At the PBEsol level, orthorhombic Ca2CoNiP4Pd2 (space group No. 21) shows a density of states within about 0.2 eV of the Fermi level of 0.509 states/eV per atom, a spin polarisation near the Fermi level of -18.19 % and a largest spin moment on one atom of 0.788 μB.
According to SG4, BaCdIn3 (space group I-4m2) (+2% uniaxial strain along [100]) has a density of states within about 0.2 eV of the Fermi level of 0.374 states/eV per atom.
At the r²SCAN+D4 level, orthorhombic BaO4Ra3 (space group No. 65) shows a formation energy of -2.63 eV per atom.
According to HSE06, cubic CuNi4Sc (space group No. 216) (P = 6 GPa) (remark: without LO-TO splitting) has a highest zone-center phonon of 415 cm⁻¹.
At the OFR2 level, tetragonal Cd3Mg2Se5 (space group No. 119) shows a volume of 27.2 Å³ per atom.
According to LDA, tetragonal C4Hf3Zr (space group No. 139) has a calculated band gap of 0.00 eV.
At the r2SCAN level, BaSrF2 (space group R-3m) (remark: without LO-TO splitting) shows a highest zone-center phonon of 282 cm⁻¹.
At the HSE06 level, hexagonal AuSn (space group No. 187) shows a density of states within about 0.2 eV of the Fermi level of 0.386 states/eV per atom and a mean Fermi velocity of 12.12 10⁵ m/s.